Simulation summary

* PdCl2 (palladium(II) chloride), neutral antisite Pd on the Cl sublattice (Pd_Cl) in a sheet, 36-atom supercell, Pd-rich conditions: DFT-r2SCAN formation energy 2.4 eV
* CdHgZn2Se4 (space group Pmm2), neutral Zn vacancy, 32-atom cell, from the pure elements: r2SCAN+SOC (remark: doubtful: it includes the strain energy of another functional's geometry) formation energy 3.4 eV
* Hf2Se3Te (space group P2/m), neutral antisite Te on the Se sublattice (Te_Se) (site 3 of 3), 24-atom cell, chemical potentials of the pure elements: r2SCAN+D3(BJ)+SOC (remark: doubtful: it includes the strain energy of another functional's geometry) formation energy 0.9 eV
* Sn3Ge5Se5Te3 (space group Pm), neutral Ge vacancy (site 1 of 5), 32-atom cell, from the pure elements: rVV10 (remark: doubtful: the cells may differ in a second way, such as a distortion that only some of them made, so their differences needn't come from the stated change) formation energy 1.0 eV
* KHO (space group P21/c), neutral He in an interstitial position (He_i), 24-atom cell, chemical potentials of the pure elements: mBEEF (remark: doubtful: it includes the strain energy of another functional's geometry) formation energy 0.5 eV
* RuLa (space group P63/mmc), neutral O in an interstitial position (O_i), 32-atom cell, chemical potentials of the pure elements: DFT-PBEsol (remark: doubtful) formation energy -3.6 eV
* PdCr2Te6, neutral vacancy on the Te sublattice (V_Te) in a sheet, 36-atom cell, chemical potentials of the pure elements: DFT-HSE06 (remark: doubtful: it includes the strain energy of another functional's geometry) formation energy 1.2 eV
* CuNi4Zr (space group F-43m), neutral vacancy on the Ni sublattice (V_Ni), 24-atom cell, chemical potentials of the pure elements: DFT-HSE06 (remark: doubtful: it includes the strain energy of another functional's geometry) formation energy 1.5 eV